Simulation summary

Q: What does r2SCAN give for LiAuH2 (space group R-3m) (ε_[0001] = -1.5%, uniaxial)?
A: The mean transverse strain is 0.363 %.

Q: What does r2SCAN give for Ti2Si3C5 (space group P3m1) (on the lattice of W2Si3C5)?
A: The mean distance to the nearest neighbour is 1.916 Å and the mean distance from the Ti site to its 4 nearest neighbours is 2.027 Å.

Task: estimate the r2SCAN result for Si3GeS6Se2 (space group P1).
Answer: electron effective mass 0.96 m_e

Q: What does r2SCAN give for Al4SnSiTe2 (space group I-4)?
A: The formation energy is -0.17 eV/atom.